Formula  Symmetry  System  Method  Remark  Result
interstitial hydrogen near the Si(001)/SiO$_{2}$ interface (model 2)  -  site in a-SiO$_{2}$ at 3.9 Å from interface no. 1, coordinated by 1 H in the +1 state and by 1 H in the -1 state  HSE06  one site in one model; its rebonding leaves an atom further out short of a bond; the defect moves or rebonds away from this site  total spin moment in charge state +1 0.00 Bohr magnetons; closest-neighbor bond length of the H atom, to another H, charge state +1 0.745 Å; intrinsic atomic orbital (IAO) partial charge of H in charge state +1 0.02 e
triclinic Ge$_{4}$Se$_{3}$S  P$\bar{1}$, no. 2  substitutional As on the S site ($\mathrm{As_{S}}$), alloy with ordered site occupancies  HSE06  may be too deep; not checked against measurements  trap level E$_{t}$ − E$_{v}$ (0/-1) 0.15 eV
H_i in a-In-W-O (In:W = 5:1)  -  number of atoms: 165, sample index: 2  r2SCAN + transition-state theory  a learned potential made the glass; the activation energy is too high, to judge by measurements on In-Ga-Zn oxides  log10 of the effective defect diffusivity in cm²/s at 100 °C, Fermi level at the conduction band minimum, including trapping at charge -1 -23.6; log10 of the effective defect diffusivity in cm²/s at 200 °C, Fermi level at the conduction band minimum, including trapping at charge -1 -18.9; log10 of the effective defect diffusivity in cm²/s at 300 °C, Fermi level at the conduction band minimum, including trapping at charge -1 -15.9; log10 of the effective defect diffusivity in cm²/s at 400 °C, Fermi level at the conduction band minimum, including trapping at charge -1 -13.8
amorphous In-Ga-Zn-O (In:Ga:Zn = 2:3:1)  -  O atom (neighbours Ga at 1.92 Å (which has 4 O), Ga at 1.93 Å (4 O), Zn at 2.22 Å (4 O), Zn at 2.25 Å (4 O); 1.72 Å from the defect) at an O vacancy (charge +2; the missing O was bonded to 2 Ga and 1 Zn; nearest metals Ga at 2.0 Å, Zn at 2.1 Å, Zn at 2.7 Å, Ga at 3.2 Å and Ga at 3.2 Å), spectral broadening 1 eV, measured ZnO peak used as the energy calibration standard  r2SCAN with a full core hole  not checked against measurements; a learned potential made the glass; includes a lasting rearrangement of the glass  absolute height of the 1st of 2 peaks in the oxygen K-edge absorption spectrum 1.53 Mb; σ$_{abs}$ at O K-edge peak 2 of 2 0.99 Mb
cubic gallium arsenide  -  O-Ga pair ($\mathrm{O_{As}}$–$\mathrm{Ga_{As}}$), charge -1, Cs symmetry, local vibrational mode: the 2nd highest of 2 found about its light atoms  HSE06 at r2SCAN's lattice  -  harmonic frequency calculated in the 64-atom host supercell with one k-point 386 cm^-1
rutile TiO$_{2}$ codoped with 1 Gd_Ti and 1 F_O per 16 f.u.  -  single-domain Cm phase, lowest-energy configuration sampled, clamped at its stress-free lattice, 0 K, parent rutile axes ordered a ≤ b  PBEsol  the same calculation in r2SCAN+rVV10 missed its lab check; the rutile cell can't hold a distortion that may lower it; the cell is polar, so this may be a frozen ferroelectric's response; undoped rutile TiO2 comes out much too soft  mean static relative permittivity 181; ε$_{a}$(0) 143; static dielectric tensor component ε$_{bb}$ 138; static relative permittivity along the c axis 260
3C-gallium phosphide  -  Zn-N pair ($\mathrm{Zn_{Ga}}$–$\mathrm{N_{P}}$), charge -1, atom: Ga with 1 N at 2.01 Å and 3 P at 2.40 to 2.41 Å, 2.0 Å from the defect  HSE06 ΔSCF on r2SCAN geometries  such values missed their lab check, which had only other elements; one k-point can split like atoms by about 0.3 eV  Ga 2p core-level shift (CLS) referenced to the ideal bulk crystal -0.10 eV
In-Ga-O in the amorphous phase (In:Ga at. ratio 1:5)  -  O atom (bonded to 1 In and 2 Ga at 1.83 to 2.19 Å), defect-free, melt-quenched sample 6  r2SCAN  such values missed their lab check; a learned potential made the glass  C_Q(¹⁷O) 5.87 MHz; electric field gradient asymmetry parameter 0.26
LaF$_{3}$(0001)  -  ligand transfer F* + Al(CH3)3 → CH3* + AlF(CH3)2, which hands CH3 to a top La atom (originally bonded to 9 F; already with 1 CH3 in place of as many F), periodic surface cell, 1.33 nm² in area  transition-state theory on rev-vdW-DF2//r2SCAN+rVV10  r2SCAN+rVV10 missed its lab check on barriers; a higher saddle may lie on the way; a lower path may exist; the products lie above the transition state  base-10 logarithm of the forward rate per unoccupied site in s⁻¹, from the gas at 1 Torr, 150 °C -6.6; base-10 logarithm of the forward rate per unoccupied site in s⁻¹, from the gas at 1 Torr, 250 °C -5.5; base-10 logarithm of the forward rate per unoccupied site in s⁻¹, from the gas at 1 Torr, 350 °C -4.8; log10 of the rate constant (s⁻¹) from the adsorbed state at 150 °C -5.9; log10 of the rate constant (s⁻¹) from the adsorbed state at 250 °C -2.3; log10 of the rate constant (s⁻¹) from the adsorbed state at 350 °C 0.2
adsorbed CH$_{3}$CHI on a molybdenum (110) surface already covered with 1.7 ethylbenzene molecules per square nanometer  -  1.75 nm² cell, PhEt: ethylbenzene  optB88-vdW//rev-vdW-DF2  the same calculation in rev-vdW-DF2 missed its lab check on clean surfaces; an adsorbed state may be short-lived; the search may have missed a lower arrangement of the layer  formation energy referenced to gas-phase CH$_{4}$, HI and H$_{2}$ 2.33 eV
O-covered Pt(111) (0.25 ML, fcc sites, 2×2)  -  C atom (in C5H5Ru; bonded to H, 2 C and Ru; one of 5 alike) of the adsorbed product of the step RuCp2 → Ru(C5H5)* + C5H5*, surface coverage 0.94 nm⁻²  r2SCAN ΔSCF on r2SCAN+rVV10 geometries  its lab check passed, but had no case like this; the program warned about the relaxation's electronic state; the product may have lower forms  E$_{B}$(C 1s) (E$_{F}$ = 0, calibrated to one experimental line) 284.53 eV
AlN(10$\bar{1}$0) with coadsorbed NH$_{2}$ and H, one on each first-layer Al and N atom, respectively  -  Cl atom (bonded to Al) of intact adsorbed AlCl3, surface coverage 1.08 nm⁻²  r2SCAN on r2SCAN+rVV10 geometries  -  Bader charge on Cl in the ground state -0.81 e; Bader atomic charge q(Cl) in the core-hole final state, hole charge counted 0.03 e; change in adsorbate Bader electron population from the ground state to the core-hole state (overestimates electron transfer) 0.14
α-In$_{2}$Se$_{3}$-type monolayer In$_{2}$SSe$_{2}$ (S-In-Se-In-Se, bottom to top)  -  polar AbBaC form in the polar form's cell, polar form meaning the one with the fourfold metal on the bottom side  PBEsol  not checked against measurements  ΔE relative to the polar phase 5.02 meV per 5-atom cell
exchange reaction SiHCl$_{3}$(g) + BBr$_{3}$(g) → SiBrCl$_{3}$(g) + BHBr$_{2}$(g)  -  -  CCSD(T)//ωB97X-D3(BJ)  not checked against measurements; its basis overbinds saddles with such heavy atoms, so the barrier is probably too low  activation enthalpy ΔH‡ at 298 K for the singlet pathway from isolated reactants 109.6 kJ mol⁻¹
diamond cubic silicon  -  native Si interstitial ($\mathrm{Si_{i}}$), net spin moment: 1 μB for charge +1, 0 μB for charge 0, metastable defect configuration for charge +1  HISS  one charge is never the lowest (negative U); one vibration describes it poorly; such values missed their lab check  Huang–Rhys factor S for relaxation in charge state +1 from the geometry of charge state 0 25; effective vibrational quantum ħΩ at charge +1 along the generalized coordinate Q between charge states +1 and 0 14 meV; Huang–Rhys factor S for relaxation in charge state 0 from the geometry of charge state +1 25; effective vibrational quantum ħΩ at charge 0 along the generalized coordinate Q between charge states +1 and 0 16 meV; luminescence band width at 0 K for capture of an electron by the defect with charge +1 0.14 eV; full width at half maximum of the emission band at 0 K for hole capture at charge 0 0.12 eV
Te-substituted 2H-MoS$_{2}$ (P63/mmc, 1% of S replaced, N_Te = 3.7×10²⁰ cm⁻³)  -  bulk layered host at its undoped r2SCAN+rVV10 lattice constants, regularly spaced neutral dopants, without spin-orbit effects  TASK on r2SCAN+rVV10 geometries  the same calculation in HSE06 missed its lab check; other states lie between the host-like edges; the band edge that is followed isn't the host's outermost in this method  computed Δ(E$_{C}$ − E$_{V}$) on doping for the host-like band edges -0.019 eV
wurtzite AlN with Hf on 6.25% of the cation sites and compensating vacancies on 2.08% of the cation sites  -  (0001) film at +1% biaxial strain, one quasi-random Al44Hf3N48 cell, uniform polarization reversal through the layered hexagonal structure  r2SCAN+rVV10  not checked against measurements  activation barrier for ferroelectric switching 286.0 meV per formula unit; end-point energy difference of the switching path (final minus initial) at fixed dopant arrangement 2.1 meV per formula unit; P$_{sp}$ (half the switching charge along c) 123.4 μC/cm²
cubic diamond (carbon)  -  N-Mg pair ($\mathrm{N_{C}}$–$\mathrm{Mg_{C}}$), charge 0, spin 1/2, about Cs symmetry, nucleus: Mg with 1 N at 1.80 Å and 11 C at 1.84 to 2.57 Å, part of the defect, 1.87 Å from the atom with the most spin  DD-PBE0 on HSE06 geometries  -  magnesium-25 quadrupole coupling constant eQV_zz/h 22.2 MHz; Voronoi spin population of the atom 0.063 electrons
orthorhombic Mo$_{2}$C (dimolybdenum carbide)  Pbcn, no. 60  Pt diffusion via vacancies, on the Mo site, paired with a V_Mo, axes a < c < b  optB86b-vdW on r2SCAN geometries  not checked against measurements; activation energies built on it missed their lab check  E$_{m}$ along [001] 2.77 eV; upper estimate of the hopping barrier for two-dimensional migration within the (010) plane 2.78 eV; upper-bound activation energy for migration in three dimensions 2.88 eV; highest transition-state energy among the impurity hops, referenced to the ground-state impurity–vacancy complex 2.14 eV
the gas-phase protolysis WH2Cp2 + CH3CH2OH → WH2(CH3CH2O)Cp + CpH  -  -  ωB97X-D3(BJ)  -  activation entropy ΔS‡ at 298 K and 1 bar for the singlet pathway from isolated reactants -176.9 J/(mol K); ΔZPVE from the separated reactants to the singlet TS -7.3 kJ mol⁻¹
bare Cu(100)  -  O atom (bonded to H and C, and to 2 Cu of the surface) of intact adsorbed iPrOH, coverage 0.99 per nm²  r2SCAN ΔSCF on r2SCAN+rVV10 geometries  -  E$_{B}$(O 1s) (E$_{F}$ = 0, calibrated to one experimental line) 533.37 eV
sapphire (alumina)  -  Y-Mg pair ($\mathrm{Y_{Al}}$–$\mathrm{Mg_{Al}}$), charge +1, spin 1, about C1 symmetry, nucleus: Mg with 5 O at 1.88 to 2.41 Å, part of the defect, 2.51 Å from the atom with the most spin  PBEsol on HSE06 geometries  -  magnesium-25 quadrupole coupling constant eQV_zz/h 14.8 MHz; Voronoi spin population of the atom 0.002 electrons
F/a-HfO$_{2}$ at 6.7 F atoms nm⁻²  -  intact adsorbed Hf(NMe2)4, surface coverage 0.84 nm⁻²  r2SCAN on r2SCAN+rVV10 geometries  one small patch, and a learned potential made the glass; the surface is metastable, as it has a lower form  change in vacuum level on adsorption (after minus before) -1.31 eV
perovskite-type NaTaO$_{3}$  -  (110) film, biaxial ε$_{∥}$ = -2%, SG Pnma  r2SCAN+rVV10  not checked against measurements  effective co-ordination number of tantalum 6; largest Ta displacement magnitude u$_{max}$ from ideal positions 0.00 Å; largest O displacement magnitude u$_{max}$ from ideal positions 0.49 Å